Calculated properties

gas-phase dissociative ionization e⁻ + AlMe2(SiH3) → AlMe(SiH3)⁺ + CH3 + 2 e⁻ by CCSD(T)//ωB97X-D3(BJ) (remark: not checked against measurements) -> thermochemical threshold energy at 0 K 9.66 eV
reaction WOF2(g) + e⁻ → WF2⁻(g) + O(g) by ωB97M-V//ωB97X-D3(BJ) (remark: not checked against measurements; a ground state's spin is unsure) -> thermochemical threshold energy at 0 K 6.27 eV